Simulation summary

* Al4Te3S3 [Cm]: r2SCAN+D4 (remark: doubtful: it includes the strain energy of another functional's geometry) formation energy per atom -0.91 eV per atom
* GaAl₂P₃ (gallium aluminum phosphide) [Cmc2₁]: DFT-HSE06 calculated bandgap 2.47 eV
* CuZnOS(112̄0) surface [P3m1], film thickness 8.3 Å: DFT-PBEsol work function Φ 5.71 eV
* Fr₃Y₂LuS₆ (francium yttrium lutetium sulfide) [C2/m]: DFT-PBEsol aggregate compressional wave velocity VP 3.748 km s⁻¹, speed of sound (shear waves, polycrystal) 2.169 km s⁻¹, Debye temperature (elastic) 235.3 K
* WCo₂Al intermetallic [P4/mmm]: r2SCAN+rVV10 DOS near EF (about ±0.2 eV) 0.365 states/eV per atom, mean Fermi velocity ⟨vF⟩ 4.636 10⁵ m/s
* Ba₂SrAl₂As₄ (barium strontium aluminum arsenide) [C2/m], (010) slab, film thickness 4.2 Å: r2SCAN+D3(BJ) (remark: doubtful: it includes the strain energy of another functional's geometry) surface energy γ 0.64 J/m²
* monoclinic yttria [C2/m], Au(Y) defect (site 1 of 3), 8.33% Au-doped: DFT-r2SCAN lattice parameter a 14.05 Å, cell length b 3.507 Å, unit-cell parameter c 8.605 Å, average of the 7 shortest interatomic distances from the doping site 2.496 Å, relative change in volume per atom 1.497 %
* K₂TlCl₃ (potassium thallium chloride) [Immm]: MACE-MPA-0 (machine-learned potential) modulus of rigidity (Hill average) 8.66 GPa, polycrystalline Young's modulus (Hill) 22.33 GPa, Poisson's ratio νH in the Hill approximation 0.290, aggregate compressional wave velocity VP 3.030 km s⁻¹, speed of sound (shear waves, polycrystal) 1.649 km s⁻¹, Debye temperature (elastic) 169.4 K
* δ-Al3Ni2 [P-3m1], Pd substituting for Al (6-fold site), 1 in 18: DFT-r2SCAN DOS near EF (about ±0.4 eV) 0.356 states/eV per atom
* A15 Mo₃Pt, Bi(Pt) defect, 1/8 substitution: DFT-PBEsol (remark: doubtful) substitution energy 2.09 eV
* Y₃Co₂Ni intermetallic [P4/mmm], (110) slab, film thickness 4.7 Å: PBEsol+DMFT largest persistent d-electron local moment in the paramagnet 0.450 μ_B, largest unscreened (instantaneous) d-shell local moment 1.477 μ_B, quasiparticle mass enhancement 1/Z 1.553
* Ti₂FeCoSb₂ (titanium iron cobalt antimonide) [I4̄2d], neutral V(Sb) defect, 24 atoms per supercell: DFT-r2SCAN (remark: doubtful) mean outward displacement of first-shell atoms from the defect site -0.372 Å, greatest distance moved by any host atom 0.820 Å
* BVO [Pnna], W(V) defect, 1/8 substitution: DFT-r2SCAN calculated widest band gap in the vicinity of the Fermi level 1.999 eV, calculated energy gap between occupied and unoccupied states 0.279 eV
* BaMnCoP₂ (barium manganese cobalt phosphide) [I4̄m2], (100) slab, film thickness 7.6 Å: DFT-r2SCAN (remark: doubtful) work function Φ 3.43 eV
* InGa₃AsSb₃(112̄0) surface [R3m], film thickness 10.8 Å: DFT-r2SCAN electron affinity χ 4.06 eV
* Mn₂CoAl intermetallic [F4̄3m], Ge(Co) defect, 1/8 substitution: DFT-r2SCAN (remark: doubtful: the run may have ended in a false, metastable or unconverged electronic or spin state) substitution energy 1.04 eV
* BaPdAlSi2 [I-4m2], (100) surface, 4.3 Å film: DFT-HSE06 DOS near EF (about ±0.2 eV) 0.192 states/eV per atom
* Ca₆O₅F(010) surface [C2/m], film thickness 10.1 Å: r2SCAN+D3(BJ) work function Φ 3.04 eV
* Ca₂La₃Ir₂ intermetallic [C2/m], (110) slab, film thickness 3.7 Å: DFT-r2SCAN surface energy γ 0.81 J/m²
* MoRu₂ intermetallic [P3m1]: DFT-PBEsol lattice parameter a 2.728 Å, unit-cell parameter c 26.05 Å
* Ti5Ta5Si6 [Amm2], neutral Ta vacancy (next to 5 Si, 6 Ta and 4 Ti), 32-atom cell: DFT-r2SCAN DOS near EF (about ±0.4 eV) 0.630 states/eV per atom
* As2Te3 [P-1], S substituting for As, 1 in 18: MACE-MPA-0+D3(BJ) (machine-learned potential) (remark: doubtful) substitution energy 0.50 eV
* Ca₂RhAl₃ intermetallic [R3̄m], neutral V(Rh) defect, 24-atom cell, μi = μi(pure element): DFT-PBEsol E_form 2.37 eV
* chalcopyrite zinc tin antimonide, Mg(Zn) defect, 1/10 substitution: r2SCAN+rVV10 (remark: doubtful: it includes the strain energy of another functional's geometry) substitution energy -0.35 eV